First-principles data

Calculations on aluminum nitride (AlN) in P6<sub>3</sub>mc (WZ, (0001)[1-100] shear loading, other σ<sub>ij</sub> = 0) with r2SCAN yield a strain along the plane normal under 21% shear of 1.6 %, a strain along the plane normal under 24.5% shear of 1.9 %, a strain along the plane normal under 28% shear of 2.1 %, a strain along the plane normal under 31.5% shear of 2.2 % and a strain along the plane normal under 35% shear of 2.3 %.